compound; symmetry; case; method; remark; substitution energy [eV]
B11 AgTi; -; Cu(Ag), 1/16 substitution; GGA-PBEsol; -; 0.22
P3Sr2Zn2; P-1; As(P) (4-fold site), 1/12 substitution; MACE-MPA-0+D3(BJ) (machine-learned potential); -; 0.13
InNa5S4; P2_1/m; Zn(In), 1/4 substitution; MACE-MPA-0 (machine-learned potential); -; 0.52
keithconnite (Pd20Te7); -; Au(Pd) (site 3 of 4), 1/20 substitution; r²SCAN; -; 0.55
epsilon-InSe; P-6m2; Y(In) (site 2 of 2), 1/16 substitution; r2SCAN+rVV10; -; -1.45
BCl12Sc7; R-3; Hf(Sc) (next to 6 Cl), 1/14 substitution; MACE-MPA-0 (machine-learned potential); -; 1.82
GeO4Sn; Pmmm; Pb(Sn) (site 2 of 2), 1/6 substitution; PBEsol+D3(BJ); doubtful: it includes the strain energy of another functional's geometry; 3.32
CaCu4Ni2; I4/mmm; Au(Ni), 1/8 substitution; AM05; doubtful: it includes the strain energy of another functional's geometry; -0.49
Ba3Pd4Zn4; I-42m; In substituting for Zn, 1 in 12; AM05; doubtful: it includes the strain energy of another functional's geometry; -0.36
trigonal GeSb4Te7; -; Cd(Sb) (site 1 of 2), 1/16 substitution; mBEEF; doubtful: it includes the strain energy of another functional's geometry; -0.22
Al2Co3Ga; P4/mmm; Hg(Ga), 1/4 substitution; HSE06; -; 2.39
InN8ScY6; P2/m; Si(N) (site 3 of 4), 1/16 substitution; HSE06; -; 5.23
BeCd3S4; P-43m; P(S), 1/16 substitution; GGA-PBEsol; -; 2.46
B2FeNb2; P4/mbm; Pt(Fe), 1/6 substitution; r²SCAN; -; -0.12
Pb6STe5; P-3m1; Cu substituting for Pb (site 2 of 3), 1 in 24; GGA-PBEsol; doubtful; 1.61
CuIn2Nb; P4/mmm; Mo(Nb), 1/8 substitution; GGA-PBEsol; -; 1.09